Calculated properties

Compound; System; Theory; Remark; Quadrupole coupling C_Q of ¹⁷O [MHz]
low-density a-InGaZnO₄ model with ρ = 5.53 g·cm⁻³; O atom (bonded to 3 In and 1 Zn at 1.98 to 2.27 Å), quenched structure 5, no defects; LAK on r²SCAN geometries; "such values missed their lab check; a learned potential made the glass; the sign means little, as η is near 1"; 1.85